DFT results

Within HSE06 hybrid DFT, TiNa8O6 (space group I-4, No. 82) is found to have a calculated min. direct gap of 3.89 eV. MnRhO2(SeO3) (space group Pna21) was studied in r2SCAN+U+rVV10, where its calculated min. direct gap equals 0.45 eV.